First-principles data

At the r²SCAN level, Mg_Sn⁰ in Mg₅Sn₂ intermetallic [C2/c, no. 15] (28-atom cell, Mg-rich) shows a formation energy E_f of 0.31 eV.
According to PBEsol+SOC, a neutral Si interstitial in Sn4Ge9Si3 [P1] (32-atom cell, from the pure elements) (remark: doubtful: it includes the strain energy of another functional's geometry) has a formation energy E_f of 1.73 eV.
According to BEEF-vdW, a neutral Ni vacancy in ZrNiCuAl [P-3m1] (32-atom cell, from the pure elements) (remark: doubtful: it includes the strain energy of another functional's geometry) has a formation energy E_f of 1.81 eV.
According to HSE06, V_Al⁰ in lanthanum aluminum oxide La₆Al₂O [Fm3̄m, no. 225] (36-atom cell, from the pure elements) (remark: doubtful: it includes the strain energy of another functional's geometry) has a formation energy E_f of 2.77 eV.
At the r²SCAN level, a neutral Mg-on-Pd antisite (site 2 of 5) in MgTiPd14 [P4/mmm] (32-atom cell, from the pure elements) shows a formation energy E_f of -1.87 eV.
According to PET-OMat-S (machine-learned potential), Fe_Ti⁰ in TiFePt₂ intermetallic [P4/mmm, no. 123] (32-atom cell, from the pure elements) has a formation energy E_f of 1.93 eV.
At the r²SCAN level, V_Rh⁰ in SrRhGa₃ intermetallic [I4mm, no. 107] (25-atom cell, from the pure elements) shows a formation energy E_f of 1.75 eV.
According to PET-OMat-S (machine-learned potential), V_Ag⁰ in silver mercury bromide Ag₂HgBr₄ [I4̄2m, no. 121] (35-atom cell, from the pure elements) has a formation energy E_f of 0.65 eV.
According to r²SCAN, Fᵢ⁰ in lead cadmium selenide PbCd₂Se₃ [C2/c, no. 15] (36-atom cell, from the pure elements) (remark: doubtful) has a formation energy E_f of -1.93 eV.
At the r²SCAN level, V_Ti⁰ (6-fold site) in Ti₇Al₆ intermetallic [R3̄m, no. 166] (52-atom cell, Al-rich) shows a formation energy E_f of 0.62 eV.
According to HSE06, In_Y⁰ (site 3 of 4) in yttrium scandium indium nitride Y₆ScInN₈ [P2/m, no. 10] (32-atom cell, from the pure elements) (remark: doubtful: it includes the strain energy of another functional's geometry) has a formation energy E_f of 4.38 eV.
According to r²SCAN, V_Ba⁰ in Ba₄SrB₃N₆ [Im3̄m, no. 229] (28-atom cell, from the pure elements) has a formation energy E_f of -0.35 eV.
According to LDA, V_P⁰ (site 4 of 7) in Al₆BP₇ [R3m, no. 160] (56-atom cell, from the pure elements) (remark: doubtful: it includes the strain energy of another functional's geometry) has a formation energy E_f of 4.05 eV.
According to PBEsol, a neutral Cs interstitial in CsLiTeCl6 [P312] (27-atom cell, from the pure elements) has a formation energy E_f of -1.11 eV.
According to mBEEF, a neutral Zr vacancy in ZrZn3 [P63/mmc] (24-atom cell, Zn-rich) (remark: doubtful: it includes the strain energy of another functional's geometry) has a formation energy E_f of 0.94 eV.
At the MS1 level, Zn_La⁰ in LaZnPS [R3̄m, no. 166] (32-atom cell, from the pure elements) (remark: doubtful: it includes the strain energy of another functional's geometry) shows a formation energy E_f of 4.78 eV.
According to r²SCAN, a neutral Ir vacancy in HfIrRhSn [I-4m2] (32-atom cell, from the pure elements) has a formation energy E_f of 1.45 eV.
According to HSE06, a neutral Sc vacancy (site 1 of 2) in Sc2S3 [C2/c] (30-atom cell, Sc-rich) (remark: doubtful: it includes the strain energy of another functional's geometry) has a formation energy E_f of 9.68 eV.
According to PBEsol, V_La⁰ in lanthanum palladium ruthenium germanide La₂Pd₃RuGe₄ [P4̄m2, no. 115] (30-atom cell, from the pure elements) has a formation energy E_f of 4.37 eV.
At the r²SCAN level, a neutral Pt vacancy in Pt3In8Ga [Pm-3m] (24-atom cell, from the pure elements) shows a formation energy E_f of 2.25 eV.
At the HSE06 level, a neutral Mo vacancy in TaNb2W4Mo [Pmmm] (32-atom cell, from the pure elements) (remark: doubtful: it includes the strain energy of another functional's geometry) shows a formation energy E_f of 4.16 eV.
At the HSE06 level, V_Se⁰ (next to 3 Cd and 1 Mg) in Mg₃Cd₄S₄Se₃ [P1, no. 1] (28-atom cell, from the pure elements) shows a formation energy E_f of 3.24 eV.
At the SevenNet-l3i5 (machine-learned potential) level, Hf_Pd⁰ (12-fold site) in Hf₃Pd₄ intermetallic [R3̄, no. 148] (28-atom cell, Hf-rich) shows a formation energy E_f of 0.52 eV.
According to r²SCAN, Ga_As⁰ in Ga₂PAs [P4̄m2, no. 115] (32-atom cell, from the pure elements) (remark: doubtful) has a formation energy E_f of 2.18 eV.